First-principles data

1. C3Cs3IO9Pb2 (C2/m, monoclinic): r2SCAN shifted to the HSE06 gap+SOC photon energy hν at the 1 per micron onset of direct absorption 4.11 eV, calculated energy difference ΔE (absorption onset minus band gap) 0.13 eV, photon energy hν at the 10 per micron onset of direct absorption 4.23 eV, α_dir(589 nm) 0.00 per μm, ideal solar cell efficiency for a 0.5 μm thick absorber with direct absorption only 0.0 %
2. BaMgO2 (P3_121, trigonal): r2SCAN shifted to the HSE06 gap n∞ 1.80, high-frequency relative permittivity 3.26, 589 nm refractive index 1.84, Δn(λ → ∞) 0.010, birefringence value (Δn) at λ = 589 nm 0.012, Abbe number (νd) 37
3. FeGdH6Na (F-43m, cubic): r2SCAN bulk elastic modulus 73 GPa
4. Cu4VCl6F (Cm): r2SCAN+U magnetic moment per atom 0.00 μB per atom